{"formula": "tetragonal Cu3LaBa2O6", "sg": "P4/mmm, #123", "case": "in the Ba2LaAg3O6 lattice", "xc": "DFT (PBE)", "remark": "doubtful", "DOS within ~0.4 eV of EF [states/eV per atom]": 0.357}
{"formula": "monoclinic Ta2ZrHfTe8", "sg": "P2/m, #10", "case": "uniaxial [010] strain of -2.4%", "xc": "r2SCAN+D3(BJ)", "DOS within ~0.4 eV of EF [states/eV per atom]": 0.423, "energy difference ΔE with respect to the unstrained lattice [meV atom⁻¹]": 3.559, "uniaxial tensile stress (negative in compression) [GPa]": -1.806}
{"formula": "monoclinic Ti3NbO8", "sg": "C2/m, #12", "case": "uniaxial [100] strain of +2.4%", "xc": "DFT-LDA", "remark": "doubtful", "DOS within ~0.4 eV of EF [states/eV per atom]": 0.359}
{"formula": "monoclinic MoWTe4", "sg": "Pm, #6", "xc": "DFT-LDA", "DOS within ~0.4 eV of EF [states/eV per atom]": 0.324}